Calculations on the reaction Co(Me-amd)* → Co(CH3NC(CH2)NCH3)* + H* on Si-terminated CoSi2(111) (Me-amd: N,N'-dimethylacetamidinate) with RPBE//rev-vdW-DF2 yield an activation energy from the adsorbed reactant of 2.24 eV. Calculations on SiClF(a) → SiCl(a) + F(a) on Ti5Si3(0001)-Si/Ti with r²SCAN+rVV10//rev-vdW-DF2 (remark: the same calculation in rev-vdW-DF2 missed its lab check; run without spin, with rev-vdW-DF2's change with spin added; the program warned about an electronic state; the barrier may be too low, as DFT didn't follow the whole path) yield an activation energy from the adsorbed reactant of 0.45 eV. With r²SCAN+rVV10//rev-vdW-DF2, we obtain for CH2NH* decomposition to CHNH* + H* over Mo/N-terminated β-Mo2N(001) (remark: the same calculation in rev-vdW-DF2 missed its lab check) an activation energy from the adsorbed reactant of 0.43 eV and a transition-state level on the energy profile, with the gas-phase reactant as zero of -2.28 eV. Calculations on N(CH3)2(a) → CH3NCH2(a) + H(a) on TiN(100)-N/Ti with r²SCAN+rVV10//rev-vdW-DF2 (remark: the same calculation in rev-vdW-DF2 missed its lab check; the saddle has no imaginary mode on a rigid slab; the top lies below the separated reactants or products) yield an activation energy from the adsorbed reactant of 1.04 eV. With r²SCAN+rVV10//rev-vdW-DF2, we obtain for RhCl(PF3)2* dissociation to Rh(PF3)2* + Cl* on Cl/Rh(111) with an initial coverage of 2.5 Cl atoms/nm² (A = 1.57 nm²) (remark: the same calculation in rev-vdW-DF2 missed its lab check on clean surfaces' barriers; it may split as it lands; the slab's lower magnetic state isn't used) an activation energy from the adsorbed reactant of 0.09 eV. Calculations on O2(a) → 2 O(a), CoAl(110), Al/Co termination with optB88-vdW//rev-vdW-DF2 (remark: the same calculation in rev-vdW-DF2 missed its lab check; it probably has a faster way to split) yield an activation energy from the adsorbed reactant of 0.02 eV and a transition-state level on the energy profile, with the gas-phase reactant as zero of -2.31 eV. Calculations on the surface reaction SiCl3OH_ads → SiCl3_ads + OH_ads on tetragonal WSi2(112), Si termination with rev-vdW-DF2 (remark: this method missed its lab check; the saddle is mainly another motion than the bond's breaking) yield an activation energy from the adsorbed reactant of 0.63 eV and a transition-state level on the energy profile, with the gas-phase reactant as zero of 0.09 eV. Calculations on Ta(CH3O)N* dissociation into Ta(CH3O)* and N* on the N-terminated ε-TaN(10-11) surface with RPBE//rev-vdW-DF2 (remark: the saddle has no imaginary mode on a rigid slab) yield an activation energy from the adsorbed reactant of 1.27 eV. Calculations on the reaction Al(dmap)(CH3)2* → Al(dmap)(CH3)* + CH3* on Al/Ni-terminated NiAl(110) (dmap: 1-dimethylamino-2-propoxide) with optB88-vdW//rev-vdW-DF2 (remark: the same calculation in rev-vdW-DF2 missed its lab check) yield an activation energy from the adsorbed reactant of 0.45 eV and a transition-state level on the energy profile, with the gas-phase reactant as zero of -1.12 eV. Calculations on the bond scission of adsorbed CCHCH2CCCHCHC that gives CCHCHCCCH2CC* and H* on iridium (211) with RPBE//rev-vdW-DF2 yield an activation energy from the adsorbed reactant of 0.39 eV. With RPBE//rev-vdW-DF2, we obtain for splitting of Al(C2H5)3* into Al(C2H5)2* and C2H5* on Al-terminated γ-TiAl(110) (remark: it probably has a faster way to split; a reactant or product has no intact minimum; the reactant is unbound in this method, so this means little) an activation energy from the adsorbed reactant of 0.01 eV. Calculations on the reaction Ir(EtCp)(cod)* → Ir(cyclo[C(CHCH3)CHCHCHCH])(cod)* + H* on Al/Ir-terminated IrAl(110) (cod: 1,5-cyclooctadiene) with rev-vdW-DF2 (remark: this method missed its lab check) yield an activation energy from the adsorbed reactant of 0.72 eV and a transition-state level on the energy profile, with the gas-phase reactant as zero of -0.26 eV. Calculations on CH2OH dissociation into CH2 and OH on the Si-terminated (011) surface of MnP-type RhSi (lattice axes b < a < c) with r²SCAN+rVV10//rev-vdW-DF2 (remark: the same calculation in rev-vdW-DF2 missed its lab check) yield an activation energy from the adsorbed reactant of 0.39 eV. With RPBE//rev-vdW-DF2, we obtain for the reaction SiH3N(C(CH3)(NCH3))(CH3)* → Me-amd* + SiH3* on Ru(10-15) (Me-amd: N,N'-dimethylacetamidinate) (remark: it probably has a faster way to split; further bonds break past the saddle) an activation energy from the adsorbed reactant of 0.84 eV and a transition-state level on the energy profile, with the gas-phase reactant as zero of -1.65 eV. With optB88-vdW//rev-vdW-DF2, we obtain for H transfer from adsorbed C2H5 to the Mo/Si-terminated tetragonal MoSi2(110) surface to give CH3CH* and H* (remark: the same calculation in rev-vdW-DF2 missed its lab check) an activation energy from the adsorbed reactant of 0.58 eV. With RPBE//rev-vdW-DF2, we obtain for the surface reaction CH3OH* → CH3O* + H* on the Ni-terminated δ-Ni2Si(100) surface (axes b < a < c) an activation energy from the adsorbed reactant of 1.12 eV and a transition-state level on the energy profile, with the gas-phase reactant as zero of 0.79 eV. Calculations on the reaction Mo((CH3)3CN)2(N(CH3)2)2* → Mo(CH3C(CH2)(CH3)N)((CH3)3CN)(N(CH3)2)2* + H* on Mo(110) precovered with 4.6 NH per nm² (A = 1.75 nm²) with RPBE//rev-vdW-DF2 (remark: the reactant is unbound in this method, so this means little) yield an activation energy from the adsorbed reactant of 0.90 eV. Calculations on SiCl2CH3(a) → SiClCH3(a) + Cl(a) on the Si-terminated (111) face of NiSi2 with r²SCAN+rVV10//rev-vdW-DF2 (remark: the same calculation in rev-vdW-DF2 missed its lab check) yield an activation energy from the adsorbed reactant of 1.01 eV. Calculations on SiCl3CH3* → CH3* + SiCl3* on Si-terminated IrSi(011) (lattice parameters b < a < c) with rev-vdW-DF2 (remark: this method missed its lab check; only an estimate, as no saddle converged) yield an activation energy from the adsorbed reactant of 1.17 eV and a transition-state level on the energy profile, with the gas-phase reactant as zero of 0.69 eV. Calculations on MoCl5* → MoCl4* + Cl* on I-precovered, Si-terminated Mo3Si(110) (5.2 I/nm²) (A = 1.35 nm²) with RPBE//rev-vdW-DF2 (remark: an adsorbed state may be short-lived) yield an activation energy from the adsorbed reactant of 0.07 eV. Calculations on CH3C(a) → CH2C(a) + H(a) on NiSi(111)-Ni/Si with RPBE//rev-vdW-DF2 yield an activation energy from the adsorbed reactant of 1.04 eV. Calculations on the dissociation of cyclo[CH2CH2CH2CH2CH]* into cyclo[CH2CH2CH2CHCH]* and H* on Sc/Si-terminated ScSi(010) (c < a < b setting) with r²SCAN+rVV10//rev-vdW-DF2 (remark: the same calculation in rev-vdW-DF2 missed its lab check; the program warned about an electronic state) yield an activation energy from the adsorbed reactant of 0.81 eV. Calculations on bond scission in C2H5* giving CH3* and CH2* on C49-TiSi2(021) terminated by Si atoms (lattice constants a < c < b) with r²SCAN+rVV10//rev-vdW-DF2 (remark: the same calculation in rev-vdW-DF2 missed its lab check) yield an activation energy from the adsorbed reactant of 2.22 eV. Calculations on CH3C(a) → CH3(a) + C(a), HfN(100), Hf/N termination with r²SCAN+rVV10//rev-vdW-DF2 (remark: the same calculation in rev-vdW-DF2 missed its lab check; the program warned about an electronic state) yield an activation energy from the adsorbed reactant of 1.38 eV.